Computed values

reaction NH₂I(g) + e⁻ → NH₂⁺(g) + I⁻(g) + e⁻
functional: B2GP-PLYP-D3(BJ)//ωB97X-D3(BJ)
remark: not checked against measurements
reaction threshold energy from thermochemistry at 0 K: 9.90 eV

the gas-phase dissociative electron attachment e⁻ + RhFCl → RhF + Cl⁻
functional: B2GP-PLYP-D3(BJ)//ωB97X-D3(BJ)
remark: not checked against measurements
reaction threshold energy from thermochemistry at 0 K: -0.04 eV

the gas-phase ion-pair formation e⁻ + CrO2Cl2 → CrO2Cl⁺ + Cl⁻ + e⁻
functional: ωB97M-V//ωB97X-D3(BJ)
remark: not checked against measurements
reaction threshold energy from thermochemistry at 0 K: 9.96 eV

gas-phase fragmentation of AlH(NiPr₂) into separated NiPr₂⁺ (isomerized) and AlH⁻ ions by inelastic electron scattering
functional: r2SCAN-D4//ωB97X-D3(BJ)
remark: not checked against measurements
reaction threshold energy from thermochemistry at 0 K: 7.38 eV

gas-phase ion-pair formation e⁻ + SnMe(NH2)3 → SnMe(NH2)2⁺ + NH2⁻ + e⁻
functional: PBE0-D3(BJ)//ωB97X-D3(BJ)
remark: not checked against measurements
reaction threshold energy from thermochemistry at 0 K: 8.79 eV

gas-phase dissociative electron attachment e⁻ + Sc(vinyl)Cl2 → Sc(vinyl)Cl + Cl⁻
functional: ωB97M-V//ωB97X-D3(BJ)
remark: not checked against measurements
reaction threshold energy from thermochemistry at 0 K: 1.64 eV

the gas-phase dissociative ionization e⁻ + AgCl(NH3) → Ag(NH3)⁺ + Cl + 2 e⁻
functional: r2SCAN-D4//ωB97X-D3(BJ)
remark: not checked against measurements
reaction threshold energy from thermochemistry at 0 K: 10.26 eV

the gas-phase dissociative electron attachment e⁻ + ZnEt(nBu) → Zn(nBu)⁻ + C2H5
functional: r2SCAN-D4//ωB97X-D3(BJ)
remark: not checked against measurements
reaction threshold energy from thermochemistry at 0 K: 1.90 eV

gas-phase DEA pathway of InF₂(OH) with InF₂⁻ as the ionic fragment and OH as the neutral fragment
functional: PBE0-D3(BJ)//ωB97X-D3(BJ)
remark: not checked against measurements
reaction threshold energy from thermochemistry at 0 K: 0.17 eV

gas-phase reaction e + RhF(CO)₃ → Rh(CO)₃ + F⁺ + 2e
functional: ωB97M-V//ωB97X-D3(BJ)
remark: not checked against measurements
reaction threshold energy from thermochemistry at 0 K: 21.75 eV

gas-phase electron-impact dissociative ionization ScCl₃(NH₃) + e⁻ → NH₃⁺ + ScCl₃ + 2e⁻
functional: ωB97M-V//ωB97X-D3(BJ)
remark: not checked against measurements
reaction threshold energy from thermochemistry at 0 K: 11.68 eV

the gas-phase ion-pair formation e⁻ + InCl3(PH3) → InCl3⁻ + PH3⁺ + e⁻
functional: r2SCAN-D4//ωB97X-D3(BJ)
remark: not checked against measurements
reaction threshold energy from thermochemistry at 0 K: 7.86 eV